Simulation summary

compound & space group & case & theory & result \\
\hline
Fe9Sn & P4/m & - & r²SCAN & atomic volume 12.6 A^3/atom \\
(11$\bar{2}$0)-oriented KGaAl$_2$SnP$_4$ surface & R3m & - & r2SCAN+rVV10 & surface energy 1.03 J m-2 \\
B$_4$P$_4$H$_{16}$F$_4$ & No. 1 & - & r2SCAN+rVV10 & formation energy from the elements -0.70 eV per atom \\
DyCsSb$_2$Te$_5$ & No. 62 & - & r2SCAN+rVV10 & bulk modulus B 26 GPa \\
Ti$_4$SiC$_3$ MAX phase & - & (0001) slab & GGA-PBEsol & surface energy 2.85 J m-2 \\
Ti$_7$ScO$_{12}$ & No. 29 & - & r²SCAN & net magnetic moment μ 0.25 μ_B/atom \\
ScHSe & No. 187 & temperature: 300, grain: 20, mass of: Sc, mass: 79.0 & Boltzmann equation in the hybrid HSE06, with Sc's mass set to 79 & coherence fraction κ$_C$/κ$_L$ at 300 K (HSE06 phonon BTE, one element's mass changed) 0.14 %; four-phonon scattering fraction for heat-carrying phonons at 300 K (BTE, HSE06, one element's mass changed) 13.6 %; MFP above which phonons carry half of the heat at 300 K (HSE06 Boltzmann transport, mass of one element altered) 46.5 nm; a-axis lattice thermal conductivity at 300 K (BTE, HSE06, atomic mass of one element modified) 24.05 W/mK; HSE06 phonon thermal conductivity in the b direction at 300 K from Boltzmann transport theory with one element's mass artificially altered 24.05 W/mK; c-axis lattice thermal conductivity κ$_l$ at T = 300 K from Boltzmann transport with the HSE06 hybrid functional and a modified mass for one element 32.79 W/mK \\
Pd$_3$Ca$_6$SrO$_{12}$ & No. 13 & (11$\bar{1}$) slab & r²SCAN & surface energy 0.92 J m-2 \\